DFT results

Task: estimate the HSEsol result for the (010) surface of HfZr3N2 (Amm2) (15.2 Å film).
Answer: computed bandgap 0.00 eV

Task: estimate the GW (G0W0@HSE06) result for As3PSi2Zn2 (C2).
Answer: computed bandgap 1.89 eV

Task: estimate the PBEsol+DMFT result for FeHfTaTi (Fmmm).
Answer: computed bandgap 0.00 eV

Task: estimate the hybrid DFT (HSE06) result for CdS3Se2Zn4 (I-4m2).
Answer: computed bandgap 2.45 eV

Q: What does hybrid DFT (HSE06) give for a (110) slab of NiSc (Pm-3m) (17.7 Å film)?
A: The computed bandgap is 0.00 eV.

Q: What does hybrid DFT (HSE06) give for a (100) slab of copper germanium selenide (Cmc21) (17.5 Å film)?
A: The computed bandgap is 1.21 eV.
As measured, bulk Cu2GeSe3 (diamond type) has a band gap of 0.8 eV.

Task: estimate the hybrid DFT (HSE06) result for a (100) slab of NiP2Y (I-4m2) (9.4 Å film).
Answer: computed bandgap 0.00 eV

Task: estimate the hybrid DFT (HSE06) result for the (11-20) surface of In2Al2N3P (P3m1) (5.1 Å film).
Answer: computed bandgap 1.52 eV

Q: What does HSE06@PBE give for CMg3Te (Pm-3m)?
A: The computed bandgap is 1.44 eV.

Task: estimate the DFT (PBEsol) result for Ba2MnO4S2U (I4/mmm).
Answer: computed bandgap 0.52 eV

Q: What does hybrid DFT (HSE06) give for a (001)-oriented slab of Ni4Pt5 (about 8 Å thick ({210} on the underlying cubic axes), with Cu for the outermost Ni)?
A: The computed bandgap is 0.00 eV.

Task: estimate the hybrid DFT (HSE06) result for a (110) slab of CrGa2Ir (Fm-3m) (10.7 Å film).
Answer: computed bandgap 0.00 eV

Task: estimate the DFT (PBEsol) result for a (110) slab of Mg2N2Zn (I4/mmm) (8.8 Å film).
Answer: computed bandgap 0.89 eV

Q: What does rVV10 give for VHf2SeS5 (Cm)?
A: The computed bandgap is 0.00 eV.

Q: What does HSE12s give for AuMnZn2 (I-4m2)?
A: The computed bandgap is 0.00 eV.

Task: estimate the HSEsol result for a (111) slab of L12 Ni3Pt (6.2 Å film).
Answer: computed bandgap 0.00 eV